PBE0-D3(BJ) on r2SCAN+rVV10 geometries run on amorphous Zn2SiO4, reaction Si-O + NH3 → Si-NH2 + H-O of one molecule with one Si-O bond, at one 1.63 Å bond picked as typical, with the attacked Si bonded to 4 O, and the leaving O to 1 Si and 2 Zn at angles of 124° and 129° to the bond (remark: a learned potential made the glass; the attacked bond doesn't fully break) finished: theoretical gap of the cell at Γ (at the transition state) = 4.17 eV, theoretical gap of the cell at Γ (in the product) = 4.50 eV
PBE0-D3(BJ) on r2SCAN+rVV10 geometries run on amorphous-phase Ga2O3, reaction Ga-O + HF → Ga-F + H-O of one molecule with one Ga-O bond, scission of a representative 2.01 Å bond, with 6 O around the attacked gallium and 3 Ga around the leaving oxygen, whose other bonds lie 107° and 131° from it (remark: a learned potential made the glass; the molecule falls apart with no barrier; the attacked bond doesn't fully break) finished: theoretical gap of the cell at Γ (in the product) = 4.37 eV
PBE0-D3(BJ) on r2SCAN+rVV10 geometries run on amorphous LaAlO3, reaction Al-O + H2 → Al-H + H-O of one molecule with one Al-O bond, at one 1.76 Å bond picked as typical, with the attacked Al bonded to 4 O, and the leaving O to 2 Al and 1 La at angles of 113° and 125° to the bond (remark: a learned potential made the glass) finished: theoretical gap of the cell at Γ (before the molecule comes) = 6.04 eV, theoretical gap of the cell at Γ (with the molecule beside it, before it reacts) = 6.08 eV
PBE0-D3(BJ) on r2SCAN+rVV10 geometries run on amorphous ZrO2, reaction Zr-O + CH3OH → Zr-OCH3 + H-O of one molecule with one Zr-O bond, at one 2.13 Å bond picked as typical, with the attacked Zr bonded to 6 O, and the leaving O to 3 Zr at angles of 110° and 143° to the bond (remark: a learned potential made the glass) finished: theoretical gap of the cell at Γ (before the molecule comes) = 6.01 eV
PBE0-D3(BJ) on r2SCAN+rVV10 geometries run on amorphous-phase InGaZnO4, reaction Ga-O + CH3OH → Ga-OCH3 + H-O of one molecule with one Ga-O bond, typical Ga–O bond 1.86 Å, attacked Ga with 5 O, leaving O bonded to 2 Ga, 1 In and 1 Zn, angles to the bond 91°, 100° and 158° (remark: a learned potential made the glass; the attacked bond doesn't fully break) finished: theoretical gap of the cell at Γ (at the transition state) = 3.06 eV, theoretical gap of the cell at Γ (in the product) = 2.98 eV
PBE0-D3(BJ) on r2SCAN+rVV10 geometries run on OH-containing amorphous SiO2 (OH/Si molar ratio 1/6, cell composition Si36O75H6), reaction Si-OH + CH3OH → Si-OCH3 + H2O of one molecule with one Si-OH bond, for cleavage of one 1.62 Å bond chosen for its low final-state energy, with attack on Si bound to 4 O and the leaving-group O joining 1 H and 1 Si at 115° (remark: the glass is a bond-switching model) finished: theoretical gap of the cell at Γ (before the molecule comes) = 8.32 eV, theoretical gap of the cell at Γ (with the molecule beside it, before it reacts) = 7.54 eV, theoretical gap of the cell at Γ (at the transition state) = 7.09 eV, theoretical gap of the cell at Γ (in the product) = 7.68 eV
PBE0-D3(BJ) on r2SCAN+rVV10 geometries run on amorphous HfSiO4, reaction Si-O + HBr → Si-Br + H-O of one molecule with one Si-O bond, at one 1.61 Å bond picked for a low transition state, with the attacked Si bonded to 4 O, and the leaving O to 1 Si and 1 Hf at an angle of 109° to the bond (remark: a learned potential made the glass) finished: theoretical gap of the cell at Γ (before the molecule comes) = 6.72 eV
PBE0-D3(BJ) on r2SCAN+rVV10 geometries run on amorphous-phase Na2Si2O5, reaction Na-O + NH3 → Na-NH2 + H-O of one molecule with one Na-O bond, one site picked for a low TS, d(Na–O) = 2.27 Å, CN(attacked Na) = 4 O, CN(leaving O) = 1 Si + 3 Na, angles to the bond at O = 88°, 120°, 139° (remark: a learned potential made the glass) finished: theoretical gap of the cell at Γ (before the molecule comes) = 5.85 eV, theoretical gap of the cell at Γ (with the molecule beside it, before it reacts) = 6.17 eV, theoretical gap of the cell at Γ (in the product) = 4.96 eV